First-principles data

Mg6ZnS2Se5 (R3m, No. 160); DFT (PBEsol); elastic constant C13: 35.00 GPa; elastic constant C33: 87.82 GPa; elastic constant C44: 14.23 GPa; Voigt-Reuss-Hill Poisson ratio ν_VRH: 0.352; isotropic aggregate V_P: 4.811 km/s; speed of sound (shear waves, polycrystal): 2.301 km/s